Simulation summary

amorphous InGaZnO4 of low density (5.24 g/cm³), O atom (neighbours Zn at 2.06 Å (which has 3 O), In at 2.13 Å (5 O), In at 2.15 Å (6 O), In at 2.19 Å (5 O); 3.25 Å from the defect) at interstitial H (charge -1; as H on metal; nearest metals Zn at 1.6 Å, Zn at 1.7 Å, In at 3.3 Å, Zn at 3.4 Å and Zn at 3.4 Å) | r2SCAN ΔSCF (remark: not checked against measurements; a learned potential made the glass; usually not the lowest form at this charge; without the cell's charged background, about 0.2 eV higher per unit of positive charge) | core-level O 1s binding-energy shift (relative to its element's mean in the defect-free film): -0.46 eV